DFT results

amorphous Ga-Zn oxide (Ga:Zn = 1:2), O atom (bonded to 1 Ga and 2 Zn; 3.94 Å from the defect) at interstitial H (charge -1; as a hydroxyl; nearest metals Ga at 2.3 Å, Ga at 2.5 Å, Ga at 2.5 Å, Zn at 3.0 Å and Zn at 3.5 Å); HSE06 on r2SCAN geometries (remark: such values missed their lab check; a learned potential made the glass; metals trap two of the electrons, and in HSE06 such forms are almost never as stable as charge +1); NQCC C_Q for ¹⁷O: 5.33 MHz
a-InGaZnO4 (low density, 5.24 g/cc), O atom (bonded to 2 In and 2 Ga; to 2 In and 1 Ga without the defect; 2.57 Å from the defect) at an O vacancy holding two H (charge 0; as two H on metals; the missing O was bonded to 1 In, 1 Ga and 1 Zn; nearest metals Ga at 1.7 Å, Zn at 2.0 Å, In at 2.6 Å, Zn at 3.0 Å and In at 3.6 Å); HSE06 on r2SCAN geometries (remark: such values missed their lab check; a learned potential made the glass; includes a lasting rearrangement of the glass); NQCC C_Q for ¹⁷O: 4.11 MHz
amorphous multicomponent oxide with In, Ga and Zn cations in a mole ratio of 10:1:1, O atom (bonded to 4 In; 3.61 Å from the defect) at interstitial H (charge -1; as a hydroxyl; nearest metals In at 2.7 Å, In at 2.8 Å, In at 2.8 Å, In at 3.0 Å and In at 3.0 Å); HSE06 on r2SCAN geometries (remark: such values missed their lab check; a learned potential made the glass; metals trap two of the electrons, and in HSE06 such forms are almost never as stable as charge +1; includes a lasting rearrangement of the glass); NQCC C_Q for ¹⁷O: -1.82 MHz
amorphous In-Ga-O with In:Ga = 2:1, O atom (bonded to 3 In and 1 Ga at 1.94 to 2.35 Å), defect-free quenched configuration #7; DFT (r2SCAN) (remark: such values missed their lab check; a learned potential made the glass); NQCC C_Q for ¹⁷O: 3.48 MHz; electric field gradient asymmetry parameter: 0.59
amorphous multicomponent oxide with In, Ga and Zn cations in a mole ratio of 5:1:6, O atom (bonded to 3 In and 1 Zn; 3.98 Å from the defect) at an O vacancy holding two H (charge 0; as two H on metals; the missing O was bonded to 4 Zn; nearest metals Zn at 1.9 Å, Zn at 1.9 Å, Zn at 1.9 Å, Zn at 2.2 Å and Ga at 3.5 Å); HSE06 on r2SCAN geometries (remark: such values missed their lab check; a learned potential made the glass); NQCC C_Q for ¹⁷O: 2.35 MHz
amorphous multicomponent oxide with In, Ga and Zn cations in a mole ratio of 1:4:1, O atom (bonded to 1 In, 1 Ga and 1 Zn at 1.80 to 2.12 Å), defect-free quenched configuration #3; DFT (r2SCAN) (remark: such values missed their lab check; a learned potential made the glass); NQCC C_Q for ¹⁷O: 5.46 MHz; electric field gradient asymmetry parameter: 0.42
amorphous multicomponent oxide with In, Ga and Zn cations in a mole ratio of 1:3:6, O atom (bonded to 1 Ga and 2 Zn; 3.77 Å from the defect) at an O vacancy holding one H (charge +1; as H on metal; the missing O was bonded to 4 Zn; nearest metals Zn at 2.0 Å, Zn at 2.0 Å, Zn at 2.9 Å, Zn at 2.9 Å and Zn at 3.3 Å); HSE06 on r2SCAN geometries (remark: such values missed their lab check; a learned potential made the glass); NQCC C_Q for ¹⁷O: 5.20 MHz
amorphous In-Ga-Zn oxide (In:Ga:Zn = 4:2:3), O atom (bonded to 2 In and 2 Ga; 3.20 Å from the defect) at an O vacancy with one H 3.4 Å away (charge -1; as H on metal; the missing O was bonded to 1 In, 1 Ga and 2 Zn; the metals nearest to the vacant site are In at 1.4 Å, In at 2.1 Å, In at 2.1 Å, Zn at 3.0 Å and Ga at 3.4 Å); DFT (r2SCAN) (remark: such values missed their lab check; a learned potential made the glass; metals trap two of the electrons, and in HSE06 such forms are almost never as stable as charge +1); NQCC C_Q for ¹⁷O: 2.32 MHz; electric field gradient asymmetry parameter: 0.46
amorphous Ga-Zn-O with Ga:Zn = 1:1, O atom (bonded to 1 Ga and 3 Zn; 3.84 Å from the defect) at interstitial H (charge -1; as a hydroxyl; nearest metals Ga at 2.3 Å, Zn at 2.4 Å, Zn at 2.6 Å, Zn at 2.7 Å and Zn at 2.9 Å); HSE06 on r2SCAN geometries (remark: such values missed their lab check; a learned potential made the glass; metals trap two of the electrons); NQCC C_Q for ¹⁷O: -3.41 MHz
amorphous multicomponent oxide with In, Ga and Zn cations in a mole ratio of 2:1:2, O atom (neighbours Zn at 1.95 Å (which has 4 O), Ga at 2.02 Å (4 O), In at 2.18 Å (5 O), Zn at 2.23 Å (4 O); 2.81 Å from the defect) at an O vacancy holding one H (charge +1; as H on metal; the missing O was bonded to 1 Ga and 3 Zn; nearest metals Zn at 2.0 Å, Zn at 2.2 Å, Ga at 2.3 Å, Zn at 2.7 Å and Zn at 3.3 Å); HSE06 on r2SCAN geometries (remark: such values missed their lab check; a learned potential made the glass); NQCC C_Q for ¹⁷O: 3.97 MHz; electric field gradient asymmetry parameter: 0.66
amorphous Ga-Zn-O with Ga:Zn = 1:5, O atom (bonded to 4 Zn; 3.59 Å from the defect) at an O vacancy (charge +2; the missing O was bonded to 1 Ga and 3 Zn; nearest metals Zn at 1.8 Å, Zn at 2.1 Å, Zn at 2.3 Å, Ga at 2.5 Å and Zn at 3.2 Å); LAK on r2SCAN geometries (remark: such values missed their lab check; a learned potential made the glass); NQCC C_Q for ¹⁷O: -1.83 MHz
amorphous multicomponent oxide with In, Ga and Zn cations in a mole ratio of 3:2:1, O atom (bonded to 2 In and 1 Ga; 3.71 Å from the defect) at an O vacancy holding one H (charge +1; as H on metal; the missing O was bonded to 2 In, 1 Ga and 1 Zn; nearest metals Ga at 1.8 Å, Zn at 2.1 Å, In at 2.2 Å, In at 2.5 Å and In at 3.4 Å); LAK on r2SCAN geometries (remark: such values missed their lab check; a learned potential made the glass); NQCC C_Q for ¹⁷O: 4.09 MHz
amorphous In-Ga-O with In:Ga = 1:1, O atom (bonded to 1 In and 2 Ga at 1.83 to 2.20 Å), defect-free quenched configuration #8; HSE06 on r2SCAN geometries (remark: such values missed their lab check; a learned potential made the glass); NQCC C_Q for ¹⁷O: 4.93 MHz
amorphous In-Ga oxide (In:Ga = 1:5), O atom (bonded to 1 In and 2 Ga; 2.64 Å from the defect) at an O vacancy holding one H (charge +1; as H on metal; the missing O was bonded to 1 In and 2 Ga; nearest metals Ga at 1.7 Å, In at 2.1 Å, Ga at 2.3 Å, Ga at 3.2 Å and Ga at 3.4 Å); HSE06 on r2SCAN geometries (remark: such values missed their lab check; a learned potential made the glass); NQCC C_Q for ¹⁷O: 6.37 MHz
amorphous In-Ga oxide (In:Ga = 3:1), O atom (bonded to 2 In and 1 Ga; 2.92 Å from the defect) at an O vacancy holding two H (charge +2; as one H on metal and a hydroxyl; the missing O was bonded to 3 In and 1 Ga; nearest metals Ga at 2.0 Å, In at 2.1 Å, In at 2.2 Å, In at 2.4 Å and In at 3.6 Å); HSE06 on r2SCAN geometries (remark: such values missed their lab check; a learned potential made the glass); NQCC C_Q for ¹⁷O: 5.10 MHz
amorphous Ga-Zn-O with Ga:Zn = 2:1, O atom (bonded to 2 Ga and 3 Zn at 1.93 to 2.30 Å), defect-free quenched configuration #8; HSE06 on r2SCAN geometries (remark: such values missed their lab check; a learned potential made the glass); NQCC C_Q for ¹⁷O: 1.90 MHz
amorphous In-Zn-O with In:Zn = 5:1, O atom (bonded to 2 In and 1 Zn at 1.93 to 2.11 Å), defect-free quenched configuration #7; HSE06 on r2SCAN geometries (remark: such values missed their lab check; a learned potential made the glass); NQCC C_Q for ¹⁷O: 5.85 MHz
amorphous multicomponent oxide with In, Ga and Zn cations in a mole ratio of 3:1:1, O atom (bonded to 3 In and 1 Ga; to 3 In and 1 Zn without the defect; 3.85 Å from the defect) at an O vacancy with one H 3.9 Å away (charge +1; as H on metal; the missing O was bonded to 1 In and 3 Zn; the metals nearest to the vacant site are Zn at 2.0 Å, Zn at 2.1 Å, Zn at 2.4 Å, In at 2.5 Å and In at 3.0 Å); HSE06 on r2SCAN geometries (remark: such values missed their lab check; a learned potential made the glass); NQCC C_Q for ¹⁷O: -1.54 MHz
amorphous In-Zn-O with In:Zn = 1:3, O atom (bonded to 1 In and 3 Zn at 1.98 to 2.28 Å), defect-free quenched configuration #6; HSE06 on r2SCAN geometries (remark: such values missed their lab check; a learned potential made the glass); NQCC C_Q for ¹⁷O: 2.34 MHz
amorphous In-Zn-O with In:Zn = 1:2, O atom (bonded to 1 In and 3 Zn at 1.90 to 2.08 Å), defect-free quenched configuration #6; HSE06 on r2SCAN geometries (remark: such values missed their lab check; a learned potential made the glass); NQCC C_Q for ¹⁷O: -2.60 MHz
Ga2O3 in the amorphous phase, O atom (bonded to 3 Ga; 3.03 Å from the defect) at an O vacancy holding two H (charge +2; as one H on metal and a hydroxyl; the missing O was bonded to 3 Ga; nearest metals Ga at 1.8 Å, Ga at 1.8 Å, Ga at 2.3 Å, Ga at 2.9 Å and Ga at 3.3 Å); LAK on r2SCAN geometries (remark: such values missed their lab check; a learned potential made the glass); NQCC C_Q for ¹⁷O: 5.22 MHz
amorphous In-Zn-O with In:Zn = 2:1, O atom (bonded to 2 In and 1 Zn; 3.79 Å from the defect) at interstitial H (charge -1; as a hydroxyl; nearest metals In at 2.4 Å, In at 2.5 Å, In at 2.6 Å, Zn at 2.6 Å and In at 2.9 Å); HSE06 on r2SCAN geometries (remark: such values missed their lab check; a learned potential made the glass; the structure isn't a minimum in HSE06; it may ionize in a larger cell; metals trap two of the electrons, and in HSE06 such forms are almost never as stable as charge +1; includes a lasting rearrangement of the glass); NQCC C_Q for ¹⁷O: 4.90 MHz
amorphous multicomponent oxide with In, Ga and Zn cations in a mole ratio of 2:1:3, O atom (bonded to 2 In and 2 Zn; 2.77 Å from the defect) at interstitial H (charge -1; as H on metal; nearest metals Zn at 1.6 Å, Zn at 1.7 Å, Zn at 2.8 Å, Zn at 2.8 Å and Ga at 3.0 Å); DFT (r2SCAN) (remark: such values missed their lab check; a learned potential made the glass; usually not the lowest form at this charge); NQCC C_Q for ¹⁷O: -2.88 MHz; electric field gradient asymmetry parameter: 0.08
amorphous multicomponent oxide with In, Ga and Zn cations in a mole ratio of 5:1:3, O atom (bonded to 4 In and 1 Zn; 3.61 Å from the defect) at interstitial H (charge -1; as a hydroxyl; nearest metals Ga at 2.3 Å, Zn at 2.4 Å, In at 2.7 Å, Zn at 2.8 Å and In at 2.9 Å); DFT (r2SCAN) (remark: such values missed their lab check; a learned potential made the glass; it may ionize in a larger cell; metals trap two of the electrons, and in HSE06 such forms are almost never as stable as charge +1; includes a lasting rearrangement of the glass); NQCC C_Q for ¹⁷O: -1.46 MHz; electric field gradient asymmetry parameter: 0.52